| crystal | system | functional | workfunction [eV] |
|---|---|---|---|
| HfZr | (112̄0)-cut slab, t ≈ 10 Å, outermost Hf atoms replaced with Ga | AM05 | 3.27 |
| B20 ruthenium monosilicide (001) surface | 7.0 Å thick film | GGA-PBE | 4.69 |